Computed values

Q: What does r2SCAN on HSE06 geometries give for C on O's site next to Cl on O's site in monoclinic ZrO2 (space group P21/c) (charge 0, spin 1/2, on the O site with 4 Zr at a mean 2.21 Å and the O site with 3 Zr at a mean 2.09 Å, about C1 symmetry, nucleus: Zr with 6 O at 2.07 to 2.36 Å and 1 C at 2.21 Å, 2.21 Å from the atom with the most spin) (remark: this charge is never the stable one)?
A: The quadrupolar coupling constant of ⁹¹Zr is -26.7 MHz and the N↑ − N↓ in the atom's Voronoi cell is 0.093 electrons.

Task: estimate the optB88-vdW//rev-vdW-DF2 result for CH2CHCH2-precovered Ir(111) (2.9 CH2CHCH2 per nm²) with adsorbed H2O2 (periodic surface cell of 1.03 square nanometres) (remark: the same calculation in rev-vdW-DF2 missed its lab check on clean surfaces; it binds differently on the clean surface).
Answer: change in adsorption energy relative to the clean surface (positive = weaker binding) 0.04 eV

Task: estimate the r2SCAN+rVV10 result for a (001)-oriented surface of P (space group Cmce) (black-phosphorus-type structure, axes a < c < b, 17.9 Å slab, with a stepped cut in a cell of 3.30 × 10.68 Å) (remark: on a k-mesh that may miss the band edges).
Answer: calculated energy gap of the slab with surface states taken into account 0.46 eV

Task: estimate the RPBE on r2SCAN geometries result for Pd on P's site in MoP (space group P-6m2) (remark: not checked against measurements).
Answer: dissolution energy of Pd with elemental bulk Pd and P as reference states 2.97 eV

Q: What does r2SCAN+rVV10 give for the band of the Si-O stretch of O bonded to Ir and Si (mixed with the rock of CH2 bonded to two C; 2 modes per cell) at the reacting site after the step O-H* + Ir(EtCp)(cod) → O-Ir(cod)* + EtCpH (cod = 1,5-cyclooctadiene) on α-cristobalite SiO2(101) with 4.9 single silanols per nm² (1.6 nm² cell) (remark: not checked against measurements; the product may have lower forms)?
A: The surface-normal component of the infrared intensity per cell is 130 km/mol.

Task: estimate the detailed balance with unit sticking on r2SCAN+rVV10//rev-vdW-DF2 result for CH3Cl adsorbed on Al/Cu-terminated θ-CuAl2(101) (remark: the same calculation in rev-vdW-DF2 missed its lab check on binding energies).
Answer: common logarithm of the desorption rate coefficient k_des in s⁻¹ at 200 °C 11.7, common logarithm of the desorption rate coefficient k_des in s⁻¹ at 300 °C 12.1 and common logarithm of the desorption rate coefficient k_des in s⁻¹ at 400 °C 12.3

Task: estimate the HSE06 on r2SCAN geometries result for an In atom (bonded to 5 O; 3.58 Å from the defect) at an O vacancy (charge +2; the missing O was bonded to 2 In and 1 Zn; nearest metals Zn at 2.2 Å, In at 2.3 Å, In at 2.9 Å, Ga at 3.0 Å and In at 3.6 Å) in non-crystalline In–Ga–Zn oxide with [In]:[Ga]:[Zn] = 10:1:1 (remark: such values missed their lab check, which had only other elements; a learned potential made the glass).
Answer: ¹¹⁵In quadrupole coupling C_Q (eQV_zz/h) -176 MHz

Q: What does PBEsol on HSE06 geometries give for a zirconium–nitrogen defect pair (Zr_Hf–N_O) in baddeleyite-type HfO2 (charge 0, spin 1/2, on the O site with 3 Hf at a mean 2.08 Å, about C1 symmetry, nucleus: O with 3 Hf at 2.05 to 2.13 Å, 2.79 Å from the atom with the most spin) (remark: this charge is never the stable one; the sign means little, as η is near 1)?
A: The ¹⁷O quadrupole coupling constant is -0.46 MHz.

Q: What does rev-vdW-DF2 give for the reaction Ti(N(CH3)2)2Cl2(g) + (CH3)3CNH2(g) → TiN(s) + 1/2 CH3CH(CH3)CH3(g) + 1/2 CH3C(CH2)CH3(g) + HN(CH3)2(g) + CH3NCH2(g) + 2 HCl(g) (remark: this method missed its lab check, putting depositions too far uphill)?
A: The reaction energy (electronic) is 1.98 eV, the Gibbs reaction energy at 200 °C, all gases at 1 bar each is -0.29 eV, the Gibbs reaction energy at 300 °C, all gases at 1 bar each is -0.69 eV and the Gibbs reaction energy at 400 °C, all gases at 1 bar each is -1.08 eV.

Q: What does RPBE//r2SCAN+rVV10 give for the etch step NF3(g) → F (on 1 Si) + NF2 (on 1 Si) (NF3 breaking its N-F bond) on bare Si(111), with adatoms and rest atoms (2×2) (1.54 nm² cell) (remark: not checked against measurements)?
A: The initial-state adsorption energy E_ads (negative values indicate binding) is 0.11 eV and the reaction energy with the separated reactants as the zero of energy is -4.16 eV.

Q: What does PBEsol on HSE06 geometries give for a vacancy–magnesium defect pair (v_B–Mg_B) in c-BN (charge -1, spin 1/2, about C1 symmetry, nucleus: N with 3 B at 1.51 to 1.53 Å, with the most spin) (remark: the ground state is unsure)?
A: The isotropic hyperfine parameter A_iso of ¹⁴N is 26.7 MHz, the ¹⁴N dipolar HFCC A_dip (A∥ = A_iso + 2A_dip) is 23.5 MHz, the CQ(¹⁴N) is 0.84 MHz and the N↑ − N↓ in the atom's Voronoi cell is 0.444 electrons.

Q: What does optB86b-vdW on r2SCAN geometries give for an osmium-for-palladium substitution (Os_Pd) in palladium silicide Pd2Si (space group P-62m) (lowest-energy inequivalent site, rich limits bounded by the elemental phases or spontaneous vacancy formation, competing compounds not considered) (remark: not checked against measurements)?
A: The heat of solution of bulk osmium at the Pd-rich limit is 1.55 eV and the heat of solution of bulk osmium at the Si-rich limit is 0.54 eV.

Q: What does PBEsol give for substitutional Cu on Si sites at the (114)[1-10] symmetric tilt grain boundary of C11b-WSi2 (1 solute atom per 0.82 nm²) (remark: not checked against measurements)?
A: The impurity segregation energy at the most favourable site with respect to a substitutional lattice site in bulk WSi2 (negative = exothermic) is -0.87 eV.

Q: What does HSE06-D3(BJ)//r2SCAN+rVV10 with a ωB97M-V cluster correction give for the etch step (*N)2(*NH)Ti(NH2) + HCl(g) → (*N)2(*NH)TiCl + NH3(g) (HCl replacing NH2; Ti in place of the reacting Si atom) on β-Si3N4(0001) with 6.0 NH2 and 6.0 NH per nm² (1.50 nm² cell) (remark: r2SCAN+rVV10 missed its lab check on barriers; a higher saddle may lie on the way; the saddle covers only a later part of the step; the saddle covers only part of the step)?
A: The transition-state energy relative to the adsorbed products is 0.15 eV.

Q: What does harmonic transition-state theory on optB88-vdW//rev-vdW-DF2 give for the reaction Hf(NH3)Cp2Cl2* → Hf(NH2)Cp2Cl2* + H* on Hf/N-terminated HfN(100) (remark: the same calculation in rev-vdW-DF2 missed its lab check on barriers; an adsorbate's ring lies on the surface, and has nearly left its metal; the barrier may be far too high, as the path may not begin at the reactant's lowest pose; only an estimate, as no saddle converged)?
A: The lg(k_rev/s⁻¹) at 300 °C, site-normalised, unit coverages is -12.8.

Task: estimate the rev-vdW-DF2 result for the reaction CoCp2* → Co(Cp)* + (Cp)* on Co/Si-terminated CoSi(100) precovered with 5.1 CH3 per nm² (periodic surface cell of 1.56 square nanometres) (remark: this method missed its lab check on clean surfaces' barriers; a lower path may have been missed; DFT didn't follow the whole path).
Answer: reaction barrier measured from the adsorbed reactant 1.97 eV and TS energy vs. gas-phase reactant 1.13 eV